crystal, symmetry, system, functional, remark, result
Pt4NiCuAl9, P1, -, PBEsol, -, DOS near EF (about ±0.4 eV) 0.467 states/eV per atom
MgHfZrAg(110), P4mm, 6.7 Å film, LDA, doubtful: it includes the strain energy of another functional's geometry, E_surf 1.72 J m-2
Mg2CdHgTeSe3, P1, -, PBEsol, -, formation energy from the elements -0.72 eV/atom
RuNi2Cu, R3m, -, PET-OMat-S (machine-learned potential), -, G_VRH 89.63 GPa; isotropic Young's modulus in the Voigt–Reuss–Hill (VRH) scheme 234.2 GPa; elastic constant C11 357.5 GPa; elastic constant C12 145.2 GPa; elastic constant C13 120.5 GPa; elastic constant C33 331.6 GPa